Computed values

With r2SCAN meta-GGA, we obtain for Eu2MgH6 [P-3m1, #164] a largest atomic moment of 6.70 μB, a magnetisation of 1.60 T and a lead of parallel spins over the best other order of 17 meV per magnetic atom.
Calculations on cubic perovskite KNiF3 with r2SCAN meta-GGA yield a largest atomic moment of 1.68 μB, a magnetisation of 0.00 T and a lead of parallel spins over the best other order of -113 meV per magnetic atom. In the lab, it shows an ordered moment of 2.2 μB (perovskite, for Ni).